Computed values

Compound, System, Theory, Remark, Result
a free-standing (100) film of 4 cation layers cut from polar orthorhombic (Pca21) Hf0.5Zr0.5O2, "polar axis c, Hf and Zr in alternate planes, in-plane lattice relaxed, with areas as cut, bare, faces named by its polarization as cut", r²SCAN on r²SCAN+rVV10 geometries, "not checked against measurements; the film left that phase as it relaxed, and what it became depends on the search", slab energy in excess of the bulk crystal divided by the total area of both surfaces 1.079 J m-2; E_rel (reference: bulk monoclinic P21/c) 483.9 meV per cation; vacuum level difference between the polar faces (positive minus negative) 0.01 eV
a free-standing (001) film of 2 cation layers cut from polar orthorhombic (Pca21) HfO2, "polar axis c, 1×2 cell, with 1 × (O²⁻ added on the positive face and O²⁻ taken off on the negative face) per 52 Å² cell, faces named by its polarization as cut", one-shot HSE06 on r²SCAN+rVV10 orbitals and geometries, "not checked against measurements; the film left that phase as it relaxed, and what it became depends on the search", slab energy in excess of the bulk crystal divided by the total area of both surfaces 1.269 J m-2; E_rel (reference: bulk monoclinic P21/c) 1109.4 meV per cation
"freestanding (0001)-oriented film of wurtzite GaN (P63mc, 4 cation layers thick)", "bare, faces named by its polarization as cut", r²SCAN on r²SCAN+rVV10 geometries, "not checked against measurements; the film left that phase as it relaxed, and what it became depends on the search", slab energy in excess of the bulk crystal divided by the total area of both surfaces 2.471 J m-2; relative energy (bulk P63mc wurtzite taken as zero) 677.3 meV per cation; vacuum level difference between the polar faces (positive minus negative) 0.01 eV
Pca2_1 ZrO2 (001) slab in vacuum (8 cation layers), "polar axis c, with 2 H2O taken up on each face per 27 Å² cell, faces named by its polarization as cut", r²SCAN+rVV10, "not checked against measurements; the film left that phase as it relaxed, and what it became depends on the search", "surface excess energy per unit area relative to the parent crystal and gaseous H2O at 0 K, averaged over both sides -0.074 J m-2; energy with respect to the bulk monoclinic (P21/c) phase and isolated H2O at 0 K 19.2 meV per cation"